Calculations on NaCuB$_{3}$Se in I4/mmm, no. 139 with DFT-r2SCAN yield a net magnetic moment μ of 0.00 Bohr magnetons per atom.

Calculations on Pt$_{5}$Ga$_{3}$ intermetallic in Cmmm, no. 65 with DFT-r2SCAN yield an enthalpy of formation of -0.58 eV/atom.

With optB88-vdW, we obtain for tantalum niobium telluride (Ta$_{3}$Nb$_{3}$Te$_{8}$) in P$\bar{6}$, no. 174 an enthalpy of formation of -0.34 eV/atom.

With DFT-r2SCAN, we obtain for magnesium scandium sulfide (MgSc$_{6}$S$_{8}$) in Fm$\bar{3}$m, no. 225 an energy width ΔE of the transparent range above the lowest plasmon resonance of 1.20 eV, a spectral width of the hyperbolic region of 0.00 eV, a C* (CIE L*C*h) of 49, a color coordinate L* of 35, a redness (a*) of 47 and a b* (yellowness/blueness) of -10.